Sr3CaMg2 (space group P4/mmm) was studied in r²SCAN, where its ħω_p equals 3.65 eV, its v_F,rms equals 4.60 ×10⁵ m/s, its bulk resistivity × electron mean free path equals 18.7 ×10⁻¹⁶ Ω m², its lowest Drude plasma frequency equals 3.34 eV, its max. plasma freq. equals 3.79 eV and its resistivity × MFP along the best axis equals 17.9 ×10⁻¹⁶ Ω m².
Within r²SCAN, rhombohedral Cu2RuMgY4 (space group R-3m, No. 166) is found to have a ħω_p of 4.04 eV, a v_F,rms of 4.43 ×10⁵ m/s, a bulk resistivity × electron mean free path of 14.1 ×10⁻¹⁶ Ω m², a lowest Drude plasma frequency of 3.90 eV, a max. plasma freq. of 4.11 eV and a resistivity × MFP along the best axis of 13.7 ×10⁻¹⁶ Ω m².
orthorhombic ZnNi3Sc3 (space group Cmcm, No. 63) was studied in r²SCAN, where its ħω_p equals 3.40 eV, its v_F,rms equals 3.55 ×10⁵ m/s, its bulk resistivity × electron mean free path equals 16.4 ×10⁻¹⁶ Ω m², its lowest Drude plasma frequency equals 2.20 eV, its max. plasma freq. equals 4.93 eV and its resistivity × MFP along the best axis equals 8.58 ×10⁻¹⁶ Ω m².
Within r²SCAN, orthorhombic Pd2LuSi (space group Pnma, No. 62) is found to have a ħω_p of 2.66 eV, a v_F,rms of 3.92 ×10⁵ m/s, a bulk resistivity × electron mean free path of 29.3 ×10⁻¹⁶ Ω m², a lowest Drude plasma frequency of 2.20 eV, a max. plasma freq. of 3.31 eV and a resistivity × MFP along the best axis of 19.3 ×10⁻¹⁶ Ω m².
CaPdGa4 (space group Cmcm) was studied in r²SCAN, where its ħω_p equals 5.32 eV, its v_F,rms equals 7.99 ×10⁵ m/s, its bulk resistivity × electron mean free path equals 14.7 ×10⁻¹⁶ Ω m², its lowest Drude plasma frequency equals 4.50 eV, its max. plasma freq. equals 6.20 eV and its resistivity × MFP along the best axis equals 11.2 ×10⁻¹⁶ Ω m².
orthorhombic MnZrGe (space group Pnma, No. 62) was studied in r²SCAN, where its ħω_p equals 1.42 eV, its v_F,rms equals 2.31 ×10⁵ m/s, its bulk resistivity × electron mean free path equals 58.0 ×10⁻¹⁶ Ω m², its lowest Drude plasma frequency equals 1.11 eV, its max. plasma freq. equals 1.69 eV and its resistivity × MFP along the best axis equals 43.1 ×10⁻¹⁶ Ω m².
Within r²SCAN, tetragonal MoNb4Ta3 (space group P4/mmm, No. 123) is found to have a ħω_p of 7.59 eV, a v_F,rms of 5.83 ×10⁵ m/s, a bulk resistivity × electron mean free path of 5.30 ×10⁻¹⁶ Ω m², a lowest Drude plasma frequency of 6.87 eV, a max. plasma freq. of 7.93 eV and a resistivity × MFP along the best axis of 4.77 ×10⁻¹⁶ Ω m².
monoclinic Zn4Rh2Sr3 (space group C2/m, No. 12) was studied in r²SCAN, where its ħω_p equals 4.24 eV, its v_F,rms equals 6.03 ×10⁵ m/s, its bulk resistivity × electron mean free path equals 17.4 ×10⁻¹⁶ Ω m², its lowest Drude plasma frequency equals 3.11 eV, its max. plasma freq. equals 4.74 eV and its resistivity × MFP along the best axis equals 14.3 ×10⁻¹⁶ Ω m².